Calculated properties

DFT (LDA) gives Rh₅NiAl₆ [Immm] (remark: doubtful: the average over energy may be far from the value at the Fermi level itself, and can even change the other way) a density of states within about 0.4 eV of the Fermi energy of 0.405 states/eV per atom. DFT (r2SCAN) predicts that ordered NbMo₃.₅W₂.₅ [Pm] has a density of states within about 0.4 eV of the Fermi energy of 0.456 states/eV per atom and a ΔE_mix vs. R-3m NbMo₆ and R-3m NbW₆ of -1.874 meV/atom. DFT (LDA) gives In₄GaAs₂N₃ [C2/m] (remark: doubtful: it includes the strain energy of another functional's geometry) a ΔE_mix vs. I4/m In₄GaN₅ and I4/m In₄GaAs₅ of 202.5 meV/atom. DFT-PBEsol predicts that Al substituting for Ge (site 5 of 5) in Ge13Si [R3] (1 in 52) has a computed HOMO-LUMO gap of 0.000 eV. MACE-MPA-0 (machine-learned potential) predicts that the CuAl₅ (110) surface [Pmmm] (film thickness 11.2 Å) has a γ_surf of 0.7 J/m^2. r²SCAN+rVV10 predicts that lithium substituting for copper in BaCu₂Si [R-3m] (1 out of 16) has a density of states within about 0.4 eV of the Fermi energy of 0.400 states/eV per atom. hybrid DFT (HSE06) gives a neutral bismuth vacancy defect in Sc₅Si₂Bi [Fmmm] (32-site supercell) a density of states within about 0.4 eV of the Fermi energy of 0.906 states/eV per atom. HISS predicts that a film with its surfaces parallel to the (110) planes of Ti₆C₅ (~9 Å thick) has a density of states within about 0.2 eV of the Fermi energy of 0.339 states/eV per atom.